Simulation summary

In experiments on La2O3 (P-3m1), the static permittivity is 30 (approximate value).
Task: estimate the PBEsol result for hexagonal La2O3 (space group P-3m1).
Answer: low-frequency dielectric constant 26.2

Task: estimate the r2SCAN+D3(BJ) result for an isolated sheet of Br2Cd (bilayer, parallel stacking, Br above subsurface Br).
Answer: adhesion energy between the two layers 0.186 J/m²